r2SCAN+rVV10 run on freestanding (201)-oriented antipolar Pbca Hf0.5Zr0.5O2 thin film with a thickness of 12 cation layers, indexed with a = 10.0 Å, b = 5.2 Å, c = 5.1 Å, alternating Hf/Zr layers, no adsorbates (remark: the same calculation in HSE06 missed its lab check; the k-mesh can miss a band edge) finished: average bulk-referenced IP of the two surfaces = 6.33 eV
HSE06 on r2SCAN+rVV10 geometries run on a free-standing (001) film of 6 cation layers cut from tetragonal (P42/nmc) ZrO2, indexed on a 3.6 × 3.6 × 5.2 Å cell, with 1 NH3 taken up on each face per 26 Å² cell (remark: not checked against measurements; the film left that phase as it relaxed, and what it became depends on the search; sensitive to the arrangement of H; the k-mesh can miss a band edge) finished: ionisation energy (mean of both faces) = 6.07 eV, χ (mean of both faces) = 0.62 eV, calculated VBM–CBM gap (counting any surface states) = 5.45 eV